DFT results

Q: What does r²SCAN give for intragranular diffusion of Cl in bulk W (remark: this method missed its lab check)?
A: The energy of the substitutional Cl above the most stable state of Cl there is 0.00 eV, the energy of the pair of substitutional Cl and a vacancy on W sites above the most stable state of Cl there is 1.75 eV and the energy of the Cl interstitial or interstitialcy above the most stable state of Cl there is 3.87 eV.